Computed values

Crystal & Space group & Case & Theory & Change in total cell magnetization due to one vacancy [Bohr magnetons] \\
\hline
As$_{4}$Ge$_{2}$Sr$_{3}$ & No. 15 & $\mathrm{Vac_{Sr}}$ (q = 0) center & r2SCAN & 0.00 \\
Bi$_{2}$Mg$_{5}$Te$_{2}$ & No. 115 & $\mathrm{Vac_{Te}}$ (q = 0) center & r²SCAN+rVV10 & 0.00 \\
Cd$_{3}$Cs$_{2}$S$_{4}$ & No. 72 & $\mathrm{Vac_{Cd}}$ (q = 0) center & r2SCAN & 0.00 \\
InO$_{5}$V$_{2}$ & No. 63 & $\mathrm{Va_{O}}$ (q = 0) center & r2SCAN & 0.00 \\
Cd$_{2}$HgO$_{3}$ & No. 166 & $\mathrm{Vac_{O}}$ (q = 0) center & r2SCAN & 0.00 \\
Gd2RuO6 & P-3 & neutral O vacancy & r2SCAN & 0.04 \\
MnO$_{4}$Ti$_{2}$ & No. 58 & $\mathrm{Vac_{O}}$ (q = 0) center & r2SCAN & 2 \\
Cr$_{5}$N$_{6}$ & No. 193 & $\mathrm{Vac_{N}}$ (q = 0) center & r2SCAN & 1 \\